Relaxed structures from a DFT study of a Ge vacancy near the interface of HfO2 on Ge(001)

They can include metastable forms and reference structures, such as a clean host or a free molecule. Learned potentials proposed many of the starting structures, and made any amorphous part.

A periodic cell (Ge87H4Hf37O86, net moment 2 μB), relaxed in r2SCAN:
214
Lattice="11.3521 0 0 0 11.3521 0 -0.0988 -0.4446 27.7928" pbc="T T T"
Ge 0.36 2.425 0.507
Ge 8.18 5.506 0.54
Ge 5.882 7.926 0.499
Ge 11.141 8.742 0.491
Ge 2.664 0.039 0.631
Ge 5.142 3.209 0.638
Ge 3.313 4.979 0.595
Ge 8.821 11.264 0.704
Ge 9.859 6.999 1.7
Ge 7.11 9.76 1.725
Ge 4.237 1.356 1.934
Ge 1.495 4.079 1.935
Ge 4.223 6.855 1.933
Ge 6.962 4.061 2.039
Ge 1.342 9.872 2.012
Ge 10.114 1.372 2.098
Ge 11.335 5.586 3.174
Ge 5.702 11.207 3.209
Ge 2.822 8.378 3.288
Ge 8.524 8.394 3.262
Ge 2.82 2.665 3.447
Ge 8.526 2.725 3.378
Ge 5.672 5.571 3.459
Ge 0.046 11.244 3.543
Ge 7.112 1.233 4.72
Ge 9.962 4.205 4.725
Ge 1.404 6.944 4.695
Ge 4.286 9.814 4.695
Ge 4.256 4.108 4.814
Ge 7.132 7.019 4.774
Ge 9.908 9.777 4.789
Ge 1.466 1.302 4.921
Ge 5.722 2.684 6.164
Ge 0.009 2.779 6.208
Ge 2.834 5.551 6.161
Ge 8.563 5.606 6.184
Ge 0.026 8.367 6.155
Ge 5.707 8.428 6.167
Ge 2.916 11.202 6.225
Ge 8.499 11.212 6.19
Ge 4.348 1.279 7.63
Ge 9.925 1.317 7.572
Ge 7.134 4.147 7.572
Ge 1.469 4.158 7.635
Ge 4.267 6.99 7.552
Ge 9.986 6.992 7.634
Ge 1.455 9.773 7.591
Ge 7.119 9.808 7.644
Ge 0.009 -0.12 8.947
Ge 2.912 2.703 9.021
Ge 8.545 2.752 9.016
Ge 0.09 5.607 9.039
Ge 5.698 5.583 8.976
Ge 2.884 8.367 9.02
Ge 5.72 -0.145 9.08
Ge 8.595 8.437 9.064
Ge 1.498 1.202 10.355
Ge 7.158 1.308 10.443
Ge 4.315 4.176 10.443
Ge 10.028 4.164 10.396
Ge 7.117 7.007 10.411
Ge 1.435 7.061 10.511
Ge 4.226 9.82 10.476
Ge 10.066 9.824 10.508
Ge 0.139 2.673 11.727
Ge 5.676 2.667 11.84
Ge 8.639 5.65 11.775
Ge 8.655 -0.04 11.885
Ge 2.82 5.55 11.87
Ge 5.738 8.466 11.867
Ge 2.572 10.966 11.917
Ge 0.357 8.712 12.041
Ge 4.061 1.257 13.102
Ge 7.436 3.928 13.092
Ge 4.375 6.887 13.225
Ge 10.099 7.1 13.244
Ge 10.231 1.288 13.307
Ge 1.403 4.106 13.252
Ge 7.128 9.992 13.255
Ge 6.146 5.529 14.272
Ge 5.533 0.005 14.507
Ge 9.35 3.217 14.538
Ge 10.929 5.141 14.453
Ge 8.367 8.353 14.567
Ge 2.761 2.638 14.685
O 7.049 7.083 14.726
Ge 0.5 0.204 15.15
O 4.457 10.301 15.378
H 6.3 0.944 15.487
Ge 3.791 7.515 15.512
O 1.631 1.588 15.74
O 3.81 3.425 15.811
H 0.016 5.373 15.887
O 6.067 5.155 16.042
O 9 2.861 16.293
O 2.604 8.547 16.324
O 3.182 6.046 16.371
O 8.223 8.648 16.359
O 10.789 0.045 16.596
O 5.085 8.098 16.621
O 8.562 5.839 16.829
Hf 6.767 7.011 16.873
O 11.269 8.173 17.093
O 7.974 0.338 17.22
Hf 3.993 10.005 17.328
O 4.246 0.738 17.442
Hf 7.619 4.014 17.351
O 2.001 10.703 17.528
O 5.8 3.097 17.557
Hf 4.084 4.462 17.563
Hf 1.678 7.111 17.576
O 2.224 3.386 17.946
O 0.186 5.775 17.864
Hf 6.238 1.14 17.965
Hf 2.326 1.332 17.983
Hf 9.778 1.552 18.005
Hf 9.824 6.973 18.14
Hf 8.083 9.884 18.162
Hf 0.136 9.999 18.191
O 6.011 10.262 18.15
O 5.578 5.899 18.344
O 7.659 7.629 18.585
O 0.426 1.263 18.73
O 8.027 2.374 18.73
O 10.352 3.495 18.812
O 2.71 5.705 18.812
O 9.677 -0.224 18.933
O 1.594 8.392 19.047
O 9.806 8.857 18.988
Hf 0.836 4.288 19.148
O 7.872 4.864 19.073
O 3.854 9.81 19.445
O 5.687 0.97 19.849
O 4.205 3.785 19.811
O 2.805 1.133 19.929
O 10.029 6.298 19.979
Hf 6.703 6.373 19.973
O 7.63 10.214 20.129
O 0.48 10.399 20.145
Hf 9.017 3.853 20.458
O 5.946 8.168 20.53
Hf 5.595 10.238 20.494
O 1.202 3.023 20.729
Hf 3.303 5.481 20.785
Hf 2.355 9.168 20.786
O 10.088 1.707 20.871
Hf 4.403 2.113 20.924
O 1.17 5.535 20.857
Hf 9.505 10.274 20.947
Hf 0.809 1.009 20.961
O 3.291 7.398 21.299
O 7.838 5.396 21.365
O 5.287 5.777 21.467
O 10.4 4.448 21.788
Hf 10.792 6.687 21.829
O 9.395 8.49 21.869
O 0.78 8.296 22.018
O 4.138 9.6 21.976
O 8.011 2.99 22.067
O 1.918 10.863 22.082
O 5.355 0.356 22.243
O 10.778 -0.281 22.394
O 8.301 0.054 22.4
Hf 5.103 7.773 22.397
O 3.134 1.785 22.459
Hf 0.884 4.019 22.531
O 2.932 4.45 22.483
O 5.255 3.153 22.552
Hf 9.443 1.679 22.792
Hf 6.718 4.51 22.778
O 6.673 9.192 22.833
O 0.305 2.015 23.059
Hf 3.574 -0.092 23.331
O 9.48 6.444 23.396
O 6.692 6.697 23.355
Hf 0.592 9.744 23.438
O 0.658 5.846 23.468
Hf 8.321 8.183 23.69
Hf 6.712 -0.255 23.766
Hf 3.662 3.253 23.948
O 2.49 9.684 24.182
O 4.542 7.491 24.324
O 9.617 3.412 24.432
O 10.328 8.938 24.439
O 1.638 3.675 24.567
O 7.242 1.525 24.683
O 7.328 4.623 24.694
O 4.944 10.53 24.68
O 9.815 0.967 24.758
O 2.84 1.385 24.847
O 4.774 4.718 24.774
O 8.041 9.942 24.894
Hf 0.823 1.666 25.045
Hf 9.277 5.391 25.076
O 0.454 -0.351 25.156
Hf 6.012 6.283 25.276
Hf 1.367 5.718 25.403
O 8.048 7.044 25.477
Hf 3.606 8.819 25.602
Hf 9.829 10.485 25.637
Hf 8.648 2.3 25.812
O 2.137 7.488 25.777
O 10.939 5.724 26.143
O 11.007 2.338 26.669
O 5.205 7.783 26.66
O 2.546 4.83 26.824
O 8.63 4.107 26.946
O 8.625 0.473 27.021
H 5.539 2.363 27.028
H 0.397 7.953 26.983
O 3.307 9.953 27.224
O 1.478 0.817 27.645
O 6.699 6.023 27.609
O 9.927 9.665 27.624

A periodic cell (Ge87H4Hf37O86, charge -2), relaxed in r2SCAN:
214
Lattice="11.3521 0 0 0 11.3521 0 -0.0988 -0.4446 27.7928" pbc="T T T"
Ge 0.347 2.413 0.491
Ge 8.159 5.484 0.534
Ge 5.867 7.91 0.49
Ge 11.114 8.718 0.491
Ge 2.656 0.015 0.614
Ge 5.104 3.197 0.65
Ge 3.286 4.965 0.633
Ge 8.8 11.249 0.701
Ge 9.818 6.983 1.701
Ge 7.076 9.75 1.718
Ge 4.199 1.342 1.941
Ge 1.453 4.06 1.948
Ge 4.193 6.859 1.929
Ge 6.925 4.056 2.039
Ge 1.314 9.862 1.996
Ge 10.088 1.366 2.088
Ge 11.283 5.569 3.179
Ge 5.659 11.189 3.21
Ge 2.777 8.369 3.287
Ge 8.474 8.381 3.26
Ge 8.482 2.709 3.371
Ge 2.769 2.641 3.455
Ge 5.623 5.566 3.458
Ge 0.007 11.226 3.53
Ge 7.061 1.224 4.716
Ge 9.898 4.196 4.727
Ge 1.343 6.94 4.69
Ge 4.224 9.812 4.699
Ge 4.191 4.109 4.809
Ge 7.063 7.022 4.777
Ge 9.855 9.77 4.777
Ge 1.404 1.287 4.925
Ge 5.653 2.677 6.149
Ge 11.291 2.763 6.208
Ge 2.752 5.541 6.164
Ge 8.486 5.601 6.176
Ge 5.629 8.427 6.178
Ge 11.304 8.356 6.153
Ge 2.848 11.197 6.237
Ge 8.447 11.201 6.185
Ge 4.265 1.303 7.629
Ge 9.858 1.306 7.585
Ge 7.052 4.141 7.558
Ge 1.367 4.158 7.642
Ge 4.163 6.994 7.557
Ge 9.891 6.99 7.629
Ge 1.367 9.771 7.593
Ge 7.043 9.824 7.637
Ge 11.281 -0.137 8.986
Ge 2.808 2.71 9.038
Ge 8.469 2.754 9.009
Ge 5.595 5.567 8.956
Ge 11.317 5.594 9.045
Ge 2.764 8.364 9.034
Ge 5.65 -0.111 9.063
Ge 8.495 8.441 9.06
Ge 1.408 1.209 10.401
Ge 7.076 1.35 10.45
Ge 9.908 4.154 10.433
Ge 7.013 6.98 10.374
Ge 4.13 9.872 10.414
Ge 4.208 4.194 10.456
Ge 1.257 7.069 10.512
Ge 9.97 9.792 10.538
Ge 0.032 2.67 11.784
Ge 2.695 5.611 11.85
Ge 8.456 5.623 11.809
Ge 5.565 8.425 11.768
Ge 8.572 -0.014 11.877
Ge 5.612 2.731 11.865
Ge 2.511 10.945 11.962
Ge 0.216 8.68 12.145
Ge 3.983 1.287 13.013
Ge 6.993 9.949 13.108
Ge 7.168 4.087 13.217
Ge 9.91 7.066 13.221
Ge 3.987 7.172 13.234
Ge 1.3 4.152 13.275
Ge 10.125 1.281 13.376
Ge 5.717 5.773 14.298
Ge 5.423 -0.051 14.392
Ge 10.785 5.154 14.462
Ge 8.181 8.37 14.518
Ge 2.676 2.605 14.624
Ge 9.178 3.265 14.588
Ge 2.816 9.212 14.592
O 6.737 7.253 14.726
Ge 0.542 0.058 15.139
O 4.306 10.156 15.263
H 6.204 0.675 15.505
O 1.612 1.51 15.696
O 3.822 3.23 15.751
H 11.222 5.401 15.895
O 5.709 5.346 16.025
O 2.606 8.554 16.213
O 2.923 5.782 16.27
O 8.037 8.794 16.27
O 8.939 2.96 16.359
O 10.824 -0.062 16.59
O 8.428 5.916 16.657
Hf 6.592 7.137 16.868
O -0.03 8.1 17.053
O 8.01 0.461 17.263
Hf 4.025 4.535 17.318
O 4.967 8.092 17.266
O 4.303 0.66 17.403
O 5.876 3.086 17.425
Hf 1.807 7.025 17.401
Hf 7.607 4.185 17.46
Hf 4.031 9.848 17.496
O 2.054 10.682 17.498
Hf 6.227 1.184 17.948
Hf 2.403 1.301 17.918
O 2.275 3.348 17.924
O 0.254 5.742 17.869
Hf 9.807 1.575 18.036
Hf 9.833 6.91 18.134
Hf 0.211 9.906 18.138
Hf 8.121 9.923 18.124
O 6.073 10.323 18.194
O 5.952 5.621 18.372
O 7.7 7.693 18.53
O 0.495 1.188 18.712
O 8.103 2.555 18.845
O 10.518 3.431 18.832
O 2.856 5.709 18.789
O 9.82 8.872 18.84
O 1.809 8.408 18.921
O 9.694 -0.191 18.954
O 8.451 5.147 18.992
Hf 0.956 4.295 19.132
O 3.918 9.902 19.532
O 5.762 1.001 19.863
O 2.857 1.119 19.892
O 4.262 3.735 19.892
Hf 6.892 6.416 19.943
O 10.273 6.573 20.017
O 7.701 10.187 20.137
O 0.481 10.293 20.127
Hf 9.122 3.779 20.431
O 6.018 8.158 20.512
Hf 5.697 10.254 20.523
O 1.275 2.978 20.733
Hf 2.402 9.103 20.749
Hf 3.422 5.435 20.759
Hf 0.873 0.968 20.86
O 10.158 1.709 20.855
Hf 4.437 2.088 20.931
O 1.302 5.495 20.863
Hf 9.564 10.271 20.926
O 7.915 5.305 21.29
O 3.376 7.371 21.268
O 5.403 5.767 21.427
O 10.502 4.449 21.736
Hf 10.9 6.689 21.861
O 9.463 8.508 21.895
O 4.189 9.566 22.001
O 1.972 10.841 22.034
O 8.093 2.96 22.082
O 0.878 8.282 22.058
O 5.421 0.323 22.246
O 10.833 -0.255 22.367
O 8.351 0.053 22.413
Hf 5.168 7.746 22.36
O 3.193 1.752 22.491
Hf 0.985 3.991 22.509
O 3.026 4.434 22.503
O 5.327 3.131 22.59
Hf 6.793 4.481 22.734
Hf 9.534 1.665 22.788
O 6.734 9.178 22.816
O 0.348 2.024 23.115
Hf 3.625 -0.13 23.3
O 6.756 6.672 23.333
O 9.519 6.415 23.388
Hf 0.631 9.771 23.415
O 0.733 5.81 23.473
Hf 8.372 8.167 23.68
Hf 6.761 -0.271 23.776
Hf 3.741 3.237 23.971
O 2.503 9.71 24.203
O 4.597 7.483 24.301
O 9.604 3.38 24.427
O 10.377 8.941 24.436
O 1.716 3.667 24.581
O 9.738 0.924 24.748
O 7.339 4.602 24.675
O 4.983 10.489 24.672
O 7.145 1.506 24.758
O 2.916 1.379 24.886
O 4.772 4.712 24.871
O 8.068 9.903 24.907
O 0.458 -0.32 25.136
Hf 0.924 1.678 25.067
Hf 9.299 5.363 25.064
Hf 6.041 6.268 25.258
Hf 1.406 5.697 25.405
O 8.085 7.014 25.48
Hf 3.649 8.81 25.578
Hf 9.852 10.476 25.636
Hf 8.609 2.277 25.794
O 2.192 7.465 25.767
O 10.962 5.701 26.123
O 11.029 2.33 26.648
O 5.232 7.781 26.645
O 8.623 4.081 26.949
O 2.505 4.806 26.872
O 8.624 0.461 27.025
H 5.487 2.355 27.036
H 0.353 7.914 26.979
O 3.325 9.933 27.218
O 1.48 0.809 27.633
O 6.684 6.005 27.603
O 9.913 9.651 27.628

A periodic cell (Ge87H4Hf37O86, charge +2), relaxed in r2SCAN:
214
Lattice="11.3521 0 0 0 11.3521 0 -0.0988 -0.4446 27.7928" pbc="T T T"
Ge 0.364 2.409 0.503
Ge 5.902 7.919 0.511
Ge 11.142 8.742 0.485
Ge 5.167 3.191 0.648
Ge 3.346 4.957 0.568
Ge 8.194 5.498 0.551
Ge 2.676 0.035 0.651
Ge 8.822 11.265 0.693
Ge 9.865 7.005 1.702
Ge 7.114 9.767 1.723
Ge 4.243 1.356 1.947
Ge 1.498 4.09 1.901
Ge 4.221 6.849 1.918
Ge 1.341 9.866 2.018
Ge 10.107 1.374 2.093
Ge 6.97 4.059 2.052
Ge -0.01 5.59 3.159
Ge 5.706 11.206 3.209
Ge 2.828 8.37 3.284
Ge 8.523 8.401 3.254
Ge 2.817 2.683 3.429
Ge 8.53 2.725 3.384
Ge 5.67 5.576 3.451
Ge 0.04 11.25 3.534
Ge 7.099 1.241 4.719
Ge 9.964 4.22 4.716
Ge 1.403 6.944 4.691
Ge 4.285 9.816 4.691
Ge 4.248 4.118 4.803
Ge 7.127 7.031 4.761
Ge 9.897 9.789 4.78
Ge 1.459 1.319 4.902
Ge 0.019 8.379 6.132
Ge 5.708 2.696 6.153
Ge 0.006 2.794 6.192
Ge 2.834 5.549 6.159
Ge 8.554 5.62 6.167
Ge 5.709 8.431 6.162
Ge 2.908 11.215 6.201
Ge 8.49 11.224 6.18
Ge 9.909 1.345 7.545
Ge 7.115 4.169 7.549
Ge 4.268 6.992 7.537
Ge 4.323 1.295 7.615
Ge 1.458 4.166 7.635
Ge 9.973 7.017 7.612
Ge 1.441 9.79 7.559
Ge 7.104 9.827 7.639
Ge -0.009 -0.094 8.904
Ge 2.899 2.707 9.033
Ge 8.531 2.782 8.982
Ge 0.07 5.627 9.013
Ge 5.691 5.586 8.976
Ge 2.873 8.378 8.969
Ge 5.7 -0.119 9.061
Ge 8.585 8.449 9.056
Ge 1.424 1.233 10.353
Ge 7.14 1.35 10.407
Ge 9.99 4.212 10.368
Ge 7.093 7.037 10.401
Ge 4.189 9.825 10.429
Ge 4.29 4.189 10.45
Ge 1.444 7.074 10.468
Ge 10.042 9.889 10.474
Ge 0.096 2.745 11.72
Ge 5.664 2.673 11.828
Ge 8.642 5.705 11.763
Ge 5.689 8.486 11.829
Ge 8.606 -0.01 11.863
Ge 2.8 5.579 11.868
Ge 0.338 8.732 11.944
Ge 2.529 10.965 11.855
Ge 4.056 1.218 13.092
Ge 7.411 3.987 13.081
Ge 4.325 6.944 13.217
Ge 7.068 10.02 13.188
Ge 10.066 1.467 13.293
Ge 1.355 4.156 13.25
Ge 10.113 7.165 13.271
Ge 6.094 5.591 14.226
Ge 5.485 -0.058 14.538
Ge 10.92 5.212 14.509
Ge 8.343 8.438 14.499
Ge 2.748 2.638 14.585
O 7.019 7.162 14.634
Ge 9.232 3.377 14.68
Ge 0.27 0.458 15.03
O 4.43 10.185 15.361
H 6.297 0.834 15.527
Ge 3.723 7.521 15.519
O 1.657 1.461 15.609
O 3.824 3.422 15.672
H 0.043 5.452 15.931
O 5.955 5.265 15.983
O 11.015 10.755 16.209
O 3.1 6.005 16.291
O 2.524 8.518 16.348
O 8.128 8.807 16.256
O 8.79 3.055 16.376
O 8.509 5.942 16.714
O 4.986 8.023 16.705
Hf 6.801 7.112 16.776
O 11.205 7.989 17.136
O 4.206 0.706 17.357
Hf 4.086 4.451 17.442
Hf 3.986 9.964 17.359
O 8.008 0.59 17.51
O 5.748 3.1 17.502
Hf 7.506 4.183 17.505
Hf 1.646 7.004 17.584
O 2.026 10.651 17.628
Hf 2.274 1.282 17.946
O 2.349 3.35 17.861
Hf 6.123 1.156 17.954
O 0.163 5.671 17.989
O 6.05 10.309 18.025
Hf 0.178 9.807 18.096
Hf 8.104 9.922 18.134
O 0.319 1.53 18.269
O 5.771 5.715 18.313
Hf 9.758 6.837 18.3
O 7.588 7.777 18.517
Hf 9.647 1.655 18.575
O 9.855 10.98 18.701
O 2.788 5.68 18.772
O 7.938 2.787 19.019
O 8.225 5.32 19.002
O 1.621 8.341 19.03
O 10.358 3.586 19.057
Hf 0.924 4.145 19.133
O 9.82 8.747 19.089
O 3.945 9.819 19.477
O 5.64 0.949 19.845
O 4.181 3.745 19.847
O 2.727 1.09 19.896
Hf 6.694 6.467 19.941
O 7.712 10.286 20.098
O 0.537 10.451 20.081
O 10.085 6.258 20.189
Hf 9.037 4.181 20.538
O 5.95 8.201 20.529
Hf 5.665 10.257 20.587
O 10.06 1.353 20.682
O 1.139 2.907 20.744
O 1.221 5.415 20.832
Hf 3.331 5.459 20.77
Hf 2.408 9.162 20.759
Hf 4.363 2.089 20.93
Hf 9.63 10.241 20.871
Hf 0.905 0.904 21.106
O 3.304 7.394 21.27
O 7.731 5.49 21.379
O 5.283 5.798 21.459
Hf 10.894 6.709 21.949
O 9.451 8.52 21.92
O 10.428 4.409 21.955
O 0.842 8.308 22.017
O 4.156 9.585 22.007
O 8.079 3.076 22.076
O 1.972 10.795 22.124
O 5.361 0.349 22.265
O 10.833 -0.351 22.405
O 8.314 0.086 22.416
O 3.074 1.743 22.444
Hf 5.098 7.766 22.418
O 5.265 3.085 22.543
Hf 0.931 3.978 22.52
O 2.979 4.407 22.468
Hf 9.44 1.682 22.75
Hf 6.673 4.499 22.808
O 6.685 9.216 22.778
O 0.288 1.962 23.027
Hf 3.599 -0.118 23.39
O 9.52 6.451 23.431
O 6.71 6.721 23.372
O 0.779 5.854 23.467
Hf 0.619 9.7 23.486
Hf 8.338 8.184 23.675
Hf 6.743 -0.244 23.781
Hf 3.69 3.234 23.945
O 2.51 9.68 24.247
O 4.55 7.481 24.338
O 9.651 3.402 24.464
O 1.647 3.639 24.545
O 10.361 8.911 24.485
O 9.778 0.957 24.706
O 7.21 1.547 24.692
O 7.363 4.619 24.695
O 4.854 4.711 24.655
O 4.981 10.511 24.705
O 2.857 1.367 24.853
O 8.054 9.923 24.877
Hf 0.826 1.663 25.041
Hf 9.303 5.379 25.101
O 0.45 -0.338 25.157
Hf 6.056 6.292 25.285
Hf 1.42 5.701 25.412
O 8.064 7.035 25.489
Hf 3.635 8.8 25.648
Hf 9.832 10.49 25.631
Hf 8.644 2.302 25.802
O 2.169 7.466 25.837
O 10.993 5.69 26.142
O 11.012 2.302 26.66
O 2.668 4.761 26.749
O 5.245 7.781 26.668
O 8.634 0.465 27.004
H 5.566 2.345 27.038
O 8.649 4.104 26.957
H 0.4 7.948 26.981
O 3.337 9.94 27.263
O 6.712 6.012 27.622
O 9.933 9.669 27.624
O 1.484 0.799 27.655

A periodic cell (Ge87H4Hf37O86), relaxed in r2SCAN:
214
Lattice="11.3521 0 0 0 11.3521 0 -0.0988 -0.4446 27.7928" pbc="T T T"
Ge 0.327 2.399 0.501
Ge 8.153 5.498 0.549
Ge 5.861 7.918 0.515
Ge 11.112 8.731 0.504
Ge 3.3 4.956 0.588
Ge 2.633 0.025 0.667
Ge 5.118 3.192 0.655
Ge 8.81 11.245 0.697
Ge 9.822 6.996 1.721
Ge 7.083 9.761 1.734
Ge 1.456 4.077 1.918
Ge 4.183 6.848 1.932
Ge 4.206 1.353 1.96
Ge 1.298 9.86 2.038
Ge 10.078 1.365 2.106
Ge 6.93 4.059 2.055
Ge 11.303 5.579 3.187
Ge 5.672 11.203 3.231
Ge 2.784 8.366 3.308
Ge 8.485 8.396 3.281
Ge 8.489 2.718 3.397
Ge 2.779 2.673 3.454
Ge 5.631 5.571 3.471
Ge 0.002 11.239 3.565
Ge 9.93 4.198 4.743
Ge 1.362 6.937 4.723
Ge 4.244 9.813 4.711
Ge 7.073 1.233 4.752
Ge 4.208 4.117 4.835
Ge 7.086 7.025 4.79
Ge 9.855 9.782 4.819
Ge 1.433 1.302 4.929
Ge 5.667 2.685 6.188
Ge -0.019 2.768 6.225
Ge 2.788 5.552 6.205
Ge 8.523 5.612 6.19
Ge -0.021 8.373 6.178
Ge 5.656 8.433 6.191
Ge 2.877 11.205 6.247
Ge 8.447 11.21 6.239
Ge 9.911 1.306 7.601
Ge 7.088 4.156 7.572
Ge 4.215 7.013 7.594
Ge 1.409 9.784 7.617
Ge 4.296 1.283 7.674
Ge 1.424 4.14 7.676
Ge 9.933 7 7.653
Ge 7.038 9.813 7.693
Ge -0.021 -0.131 9.015
Ge 8.518 2.761 8.993
Ge 0.041 5.61 9.05
Ge 5.654 5.59 8.987
Ge 2.858 2.688 9.094
Ge 2.806 8.385 9.073
Ge 8.537 8.449 9.086
Ge 5.628 -0.142 9.162
Ge 7.154 1.33 10.429
Ge 9.952 4.19 10.39
Ge 7.056 7.017 10.425
Ge 1.44 1.198 10.476
Ge 4.289 4.189 10.47
Ge 1.342 7.07 10.54
Ge 4.093 9.837 10.595
Ge 10.038 9.775 10.551
Ge 0.038 2.728 11.747
Ge 5.748 2.731 11.833
Ge 8.578 5.652 11.794
Ge 8.637 -0.027 11.875
Ge 2.766 5.568 11.868
Ge 5.675 8.479 11.876
Ge 0.304 8.689 12.143
Ge 2.514 11.076 12.193
Ge 4.208 1.314 13.066
Ge 7.45 3.951 13.155
Ge 4.318 6.913 13.225
Ge 10.071 7.052 13.217
Ge 7.098 10.003 13.212
Ge 1.377 4.106 13.255
Ge 10.176 1.328 13.355
Ge 6.096 5.562 14.256
Ge 5.542 -0.022 14.546
Ge 10.938 5.156 14.494
Ge 8.366 8.371 14.469
Ge 2.871 2.662 14.565
Ge 0.764 0.201 14.674
Ge 9.341 3.256 14.69
O 6.984 7.157 14.661
O 4.423 10.276 15.382
Ge 3.739 7.587 15.508
H 6.367 0.82 15.567
O 1.835 1.452 15.573
O 3.915 3.523 15.641
H 0.057 5.468 15.903
O 0.081 10.591 15.932
O 6.012 5.259 16.035
O 8.174 8.791 16.241
O 3.153 6.055 16.298
O 8.915 3.019 16.436
O 2.55 8.548 16.396
O 8.547 5.951 16.709
O 5.03 8.084 16.676
Hf 6.812 7.124 16.788
O 11.226 7.926 17.092
O 4.283 0.759 17.41
Hf 7.575 4.173 17.444
Hf 4.144 4.498 17.418
Hf 4.07 10.003 17.378
O 8.019 0.616 17.485
O 5.798 3.139 17.522
Hf 1.685 6.964 17.58
O 2.118 10.692 17.679
O 2.418 3.38 17.809
Hf 2.335 1.325 17.867
Hf 0.279 9.785 17.894
Hf 6.186 1.207 18.021
O 0.187 5.65 18.02
Hf 8.157 9.95 18.047
O 6.112 10.338 18.009
O 5.712 5.82 18.331
Hf 9.784 6.838 18.272
O 9.999 10.994 18.304
O 0.411 1.702 18.36
Hf 9.676 1.671 18.499
O 7.642 7.787 18.52
O 2.808 5.67 18.771
O 7.94 2.745 18.995
O 10.321 3.61 19.042
O 8.186 5.298 18.98
O 1.673 8.346 18.986
Hf 0.922 4.055 19.079
O 9.895 8.78 19.051
O 4.031 9.852 19.513
O 5.698 0.945 19.91
O 2.748 1.125 19.87
O 4.195 3.745 19.884
Hf 6.699 6.493 19.928
O 7.841 10.334 20.041
O 0.521 10.461 19.977
O 10.048 6.274 20.173
Hf 9.013 4.183 20.519
O 5.99 8.228 20.538
O 10.037 1.269 20.587
Hf 2.441 9.183 20.706
Hf 9.76 10.13 20.736
Hf 5.766 10.277 20.666
O 1.129 2.909 20.75
O 1.208 5.393 20.81
Hf 3.314 5.455 20.761
Hf 4.356 2.077 20.936
Hf 0.895 0.9 21.008
O 3.3 7.407 21.241
O 7.727 5.502 21.366
O 5.273 5.815 21.456
O 10.411 4.406 21.936
Hf 10.89 6.692 21.925
O 9.429 8.513 21.883
O 8.065 3.079 22.05
O 0.808 8.325 21.955
O 4.148 9.596 22.014
O 1.949 10.806 22.071
O 5.335 0.364 22.315
O 10.795 10.986 22.336
Hf 5.078 7.78 22.404
O 8.192 0.18 22.485
O 3.071 1.751 22.453
Hf 0.916 3.972 22.508
O 2.964 4.417 22.476
O 5.255 3.1 22.561
Hf 9.424 1.655 22.696
O 6.662 9.272 22.741
Hf 6.659 4.518 22.782
O 0.271 1.947 23.007
Hf 3.563 -0.119 23.378
O 0.768 5.858 23.447
O 9.507 6.462 23.413
O 6.695 6.757 23.354
Hf 0.588 9.706 23.438
Hf 8.317 8.2 23.646
Hf 6.706 -0.202 23.853
Hf 3.679 3.244 23.948
O 2.464 9.677 24.22
O 4.538 7.505 24.324
O 10.329 8.926 24.444
O 9.6 3.404 24.453
O 1.621 3.64 24.537
O 9.7 0.947 24.669
O 7.322 4.649 24.666
O 4.802 4.739 24.687
O 4.918 10.497 24.724
O 7.087 1.556 24.844
O 2.827 1.37 24.855
O 8.019 9.912 24.883
Hf 0.809 1.672 25.02
O 0.408 -0.325 25.11
Hf 9.271 5.383 25.081
Hf 6.031 6.314 25.277
Hf 1.398 5.701 25.404
O 8.044 7.049 25.468
Hf 3.606 8.819 25.638
Hf 9.807 10.493 25.618
Hf 8.623 2.296 25.813
O 2.151 7.464 25.808
O 10.961 5.695 26.113
O 10.98 2.284 26.645
O 5.204 7.789 26.667
O 2.596 4.762 26.774
O 8.609 4.111 26.942
O 8.64 0.452 27.005
H 5.51 2.354 27.042
H 0.371 7.913 27.007
O 3.28 9.938 27.257
O 6.679 6.02 27.604
O 9.912 9.652 27.608
O 1.446 0.786 27.656
